Rb2K2SeS [Pmn21], +1% biaxial strain in the (010) plane by r²SCAN => strain energy 0.792 meV per atom, direction-averaged in-plane stress σip (positive for tension) 0.366 GPa
Mo4W5 [P-3m1], +4.5% shear strain between [1-100] and [0001] by CHGNet 0.3.0 (machine-learned potential) => strain energy 4.995 meV per atom, tangential stress 2.197 GPa
AgAl3As2Te2 [P-4m2], +1.6% isotropic strain within the (100) plane by PBEsol => strain energy 4.634 meV per atom, direction-averaged in-plane stress σip (positive for tension) 1.756 GPa
Hg2STe [P-4m2], (001) biaxial strain, ε∥ = +3%, ε⊥ = 0 by r²SCAN+rVV10 => strain energy 16.60 meV per atom, direction-averaged in-plane stress σip (positive for tension) 2.778 GPa
ZrS3 [P2_1/m], -2.4% isotropic strain within the (001) plane by LDA => strain energy 11.72 meV per atom, direction-averaged in-plane stress σip (positive for tension) -4.186 GPa
ScSb2Se2S2Br [C2/m], -2% strain applied along the [010] axis by SevenNet-0+D3(BJ) (machine-learned potential) => strain energy 1.749 meV per atom, uniaxial normal stress (compression negative) -1.184 GPa
Bi2O2Te [I4/mmm], (001) biaxial strain, ε∥ = +1.6%, ε⊥ = 0 by r²SCAN => strain energy 6.862 meV per atom, direction-averaged in-plane stress σip (positive for tension) 3.242 GPa
GeSb4Se7 [P-3m1], +1.5% [1-100]/[0001] shear strain by r²SCAN+rVV10 => strain energy 0.436 meV per atom, tangential stress 0.366 GPa
Cs2ZrBr5I [I4mm], -0.8% isotropic strain within the (100) plane by SevenNet-l3i5 (machine-learned potential) => strain energy 0.263 meV per atom, direction-averaged in-plane stress σip (positive for tension) -0.130 GPa
β-Sn [I4_1/amd], +0.5% strain applied along the [001] axis by GFN1-xTB (tight binding) => strain energy 0.408 meV per atom, uniaxial normal stress (compression negative) 1.417 GPa
ZrSn2S5Se [P3m1], -0.8% isotropic strain within the (0001) plane by r²SCAN+D3(BJ) => strain energy 1.525 meV per atom, direction-averaged in-plane stress σip (positive for tension) -1.322 GPa
Zr2TiAu [P4/mmm], +0.8% isotropic strain within the (100) plane by EAM (force field) => strain energy 1.251 meV per atom, direction-averaged in-plane stress σip (positive for tension) 1.200 GPa
CsCl-type PdIn, -2% isotropic strain within the (111) plane by PET-MAD-S 1.6 (machine-learned potential) => strain energy 9.156 meV per atom, direction-averaged in-plane stress σip (positive for tension) -4.170 GPa
K2NaInI4 [P2/m], -0.75% strain applied along the [010] axis by LDA => strain energy 0.080 meV per atom, uniaxial normal stress (compression negative) -0.104 GPa
BeO [P42/mnm], +4.5% biaxial strain in the (110) plane by AM05 => strain energy 37.91 meV per atom, direction-averaged in-plane stress σip (positive for tension) 18.43 GPa
SrBi2O6 [P-31m], +1.5% isotropic strain within the (10-10) plane by SCAN+rVV10 => strain energy 2.122 meV per atom, direction-averaged in-plane stress σip (positive for tension) 1.663 GPa